Computed values

DFT (PBE) predicts that TiIrSi2 [P21/m] has an atomic volume of 14 Å^3/atom.
DFT (PBE) predicts that Sb substituting for Te (next to 3 Re) in MoRe₃S₄Te₄ [R3m, no. 160] (1/8 substitution) (remark: doubtful: the average over energy may be far from the value at the Fermi level itself, and can even change the other way) has a DOS near EF (about ±0.4 eV) of 0.269 states/eV per atom.
DFT-LDA predicts that the (001) surface of B20 CoSi [P213] (8.9 Å film) has a work function φ of 4.7 eV. In experiments on CoSi (P213), the work function is 4.87 eV (polycrystal).
revPBE+D3(BJ) gives a neutral Cd antisite on the Au site in AuCd [R3̄m, no. 166] (32-atom host supercell, Au-rich regime) (remark: doubtful: it includes the strain energy of another functional's geometry) a formation energy E_f of 0.3 eV.
DFT (PBE) predicts that Mg₃SeTe₂(101̄0) surface [P6₃mc, no. 186] (11.7 Å thick) has a computed E_gap of 2.1 eV.
DFT (PBEsol) predicts that Se substituting for Cl (site 1 of 2) in ordered NaCl₀.₇₅Br₀.₂₅ [Immm, no. 71] (16.7% Se doping, -0.75% biaxial strain in the (100) plane) (remark: doubtful) has a net spin magnetic moment per cell of 1 Bohr magnetons and a maximum atom-resolved spin moment of 0.761 Bohr magnetons.
DFT (PBE) predicts that a neutral Al vacancy defect in AlTaN₂O [Cc, no. 9] (40-site supercell) has a net spin magnetic moment per cell of 3 Bohr magnetons and a maximum atom-resolved spin moment of 0.555 Bohr magnetons.
optB88-vdW gives β-SiC(110) surface (6.2 Å layer with hydrogen surface passivation) (remark: doubtful: it includes the strain energy of another functional's geometry) a γ (relative to bulk and molecular H₂) of 0.127 J m-2.
DFT (PBEsol) predicts that Pt₃S₂Se₄(010) surface [C2/m, no. 12] (3.7 Å thick) has an average nearest-neighbor distance ⟨dNN⟩ of 2.336 Å, a film thickness (nucleus to nucleus) of 2.943 Å and a separation of the closest pair of atoms of 2.253 Å.
r2SCAN meta-GGA predicts that a neutral interstitial O atom in Ir₂P [Fm3̄m, no. 225] (24-atom host supercell, P-rich regime) has a formation energy E_f of 2.0 eV.
DFT (PBEsol) gives a (100)-cut slab of RuCo₂ (t_film ≈ 9 Å, surface ∥ parent {10-12}_hex, Rh replacing the outermost Co) a magnetic moment per atom of 0.8 Bohr magnetons per atom.
HSE06@PBE gives α-CdP₂(010) surface (8.2 Å thick) a computed E_gap of 1.3 eV. In experiments on bulk CdP2 (phase not stated), the band gap is 1.93 eV (approximate).
AM05 gives 2H-BaMnO₃ [P6₃/mmc, no. 194] (remark: doubtful: it includes the strain energy of another functional's geometry) a ΔEf of -2.4 eV/atom.
MACE-MPA-0 (machine-learned potential) gives BaPbZr₂O₆ [Pmm2, no. 25] a compression modulus of 137 GPa.
PET-OMat-S (machine-learned potential) gives Fe₂Ni(110) surface [I4/mmm, no. 139] (7.0 Å thick) a surface energy σ of 2.5 J m-2.
r2SCAN meta-GGA predicts that BaSr₃H₆N₂Se₁₂ [P6̄, no. 174] has a ΔEf of -0.6 eV/atom.
DFT-LDA predicts that GaAl₂NAs₂(100) surface [Imm2, no. 44] (7.6 Å thick) has an ionization energy of 5.3 eV.
DFT-LDA predicts that AgGaO2 [P3m1] has a length of lattice vector a of 3.092 Å, a cell length c of 6.124 Å, a ρ of 6.863 g/cm^3, an average nearest-neighbor distance ⟨dNN⟩ of 1.916 Å and a separation of the closest pair of atoms of 1.743 Å.
rev-vdW-DF2 predicts that a neutral Te vacancy defect (site 5 of 5) in Mo₄S₂SeTe₅ [Pm, no. 6] (24-atom supercell, referenced to the pure elements) has a formation energy E_f of 2.7 eV.
MACE-MPA-0 (machine-learned potential) gives a neutral Li vacancy defect in Li₂S [I4/mmm, no. 139] (biaxially strained by -1% in the (001) plane, supercell of 48 atoms, sulfur-rich) a formation energy E_f of 0.1 eV.
PET-MAD-S 1.6 (machine-learned potential) gives Th₃Rh₃AlGa₂ [Amm2, no. 38] a transverse acoustic velocity vT in polycrystalline form of 1.919 km s⁻¹ and a Debye characteristic temperature from elastic data of 234.9 K.
DFT-LDA predicts that MnNiP(010) surface [Pnma, no. 62] (6.9 Å thick) has a DOS near EF (about ±0.2 eV) of 0.756 states/eV per atom, a spin polarization ratio near the Fermi energy of -22.79 % and a maximum atom-resolved spin moment of 3.731 Bohr magnetons.
DFT (PBE) predicts that the (111) surface of Tl2SnCl6 [Fm-3m] (5.9 Å film) has an ionization energy of 7.4 eV.
vdW-DF-cx gives N substituting for C in Si₂CGe [P3m1, no. 156] (1/9 substitution) a DOS near EF (about ±0.4 eV) of 0.211 states/eV per atom.
PBE+D3(BJ) predicts that SbP [P21] has an atomic volume of 23 Å^3/atom.
r2SCAN meta-GGA gives N substituting for O (site 3 of 3) in monoclinic Ga₂O₃ (1/18 substitution) a length of lattice vector a of 12.29 Å, a b-axis length of 3.045 Å, a cell length c of 5.821 Å, an average nearest-neighbor distance at the 3-coordinate dopant site of 1.937 Å and a lattice volume change on a per-atom basis of 0.820 %.
DFT (PBE) predicts that Ga substituting for Al in SrAl₂Si₂ [P3̄m1, no. 164] (1/12 substitution) has a substitution energy E_sub of 0.2 eV.
Stillinger-Weber (force field) gives Zn₅CdSe₃Te₃ [P31m, no. 157] a Voigt–Reuss–Hill shear modulus of 29.88 GPa, a Young's modulus (Voigt–Reuss–Hill average) of 78.22 GPa, an ω_max(Γ) of the simulation cell of 309.9 1/cm and an energy relative to the composition-weighted average of Cd₂SeTe and Zn₂SeTe in their P3m1 forms of -9.686 meV per atom.
WC predicts that AuCuSn₈(100) surface [C222, no. 21] (12.9 Å thick) has a work function φ of 4.1 eV.
HSE06 hybrid DFT predicts that Ge₅Si(112̄0) surface [P3m1, no. 156] (6.0 Å layer with hydrogen surface passivation) has a computed lowest direct band-gap energy E_dir of 2.175 eV.
PBE+D3(BJ) predicts that AlInPSb [Cm] has a me* of 0.06 m_e.
r2SCAN meta-GGA gives Ni₃Au₂Ag₃Sn₄ [P2/m, no. 10] a DOS near EF (about ±0.4 eV) of 0.368 states/eV per atom.